## Mn2Pd4InAs in R-3m, in the unit cell of Mn2Pd4InSb
hybrid DFT (HSE06) results
magnetic moment: 1.17 Bohr magnetons per atom

## C2H8CoN2O4Te2 in P21/c, under 8 GPa pressure
DFT (r2SCAN) results
magnetic moment: 0.16 Bohr magnetons per atom

## BaLaNiSbO6 in Cm, under 4 GPa pressure
PBE0-1/3 results
magnetic moment: 0.20 Bohr magnetons per atom

## CmO2 in Fm-3m, -1.5% biaxial strain in the (111) plane, other dimensions held
EV93 results
magnetic moment: 2.00 Bohr magnetons per atom